DFT results

Formula & Space group & Case & Functional & Remark & Result \\
\hline
Ni-Au compound NiAu & R$\bar{3}$m, no. 166 & neutral vacant Ni site, 32-atom host supercell, Au-rich regime & PBE & - & defect formation enthalpy ΔH$_{f}$ 0.82 eV \\
ordered In$_{0.5}$Ga$_{0.5}$S & R3m, no. 160 & - & PBE+D3(BJ) & - & unit cell dimension a 3.726 Å; lattice parameter c 23.64 Å \\
ordered NiGe$_{0.5}$Si$_{0.5}$ & Pmn2$_{1}$, no. 31 & (100) face, 6.8 Å thick film & PBEsol & - & workfunction 4.74 eV \\
In2SeS & Pmn21 & - & r2SCAN & - & electron effective mass 0.35 m_e \\
hexagonal lanthanum oxysulfide & - & (11$\bar{2}$0) face, 10.2 Å thick film & PBE+D3 & doubtful: it includes the strain energy of another functional's geometry & surface energy 1.14 J m⁻² \\
cadmium metastannate & C2/m, no. 12 & - & PBE & doubtful & directionally averaged hole effective mass (harmonic mean) 2.074 m_e \\
Si3C2Ge & I-4m2 & (100) surface, 8.1 Å film & PBEsol & - & mean nearest-neighbour distance 1.955 Å; vertical distance between the film's topmost and bottommost nuclei 8.037 Å; minimum nearest-neighbour distance 1.810 Å \\
SiGe$_{11}$ & P3m1, no. 156 & substitutional In on the Si site, 1 out of 4 & PBE & - & ΔE$_{sub}$ 0.61 eV \\
nickel monosilicide & - & (001) film, ≈9-Å-thick layer & PBEsol & - & unit cell dimension a 4.468 Å; unit-cell parameter b 4.468 Å; mean nearest-neighbour distance 2.308 Å; thickness between the outermost atoms 7.632 Å \\
L12 FePd$_{3}$ & - & (111) face, 6.7 Å thick film & PBE & - & mean nearest-neighbour distance 2.684 Å; vertical distance between the film's topmost and bottommost nuclei 4.480 Å; minimum nearest-neighbour distance 2.644 Å \\
ordered Mg$_{0.125}$Zn$_{0.875}$O & Pm, no. 6 & substitutional F on the O site (site 3 of 8), 1 out of 16 & PBE & - & unit cell dimension a 5.710 Å; unit-cell parameter b 3.303 Å; lattice parameter c 10.65 Å; average bond length at the dopant site (4 nearest neighbors) 2.198 Å; relative change in mean atomic volume 1.974 % \\
Nb$_{4}$CNS$_{2}$ & P$\bar{3}$m1, no. 164 & (11$\bar{2}$0) face, 8.3 Å thick film & AM05 & doubtful: it includes the strain energy of another functional's geometry & surface energy 1.74 J m⁻² \\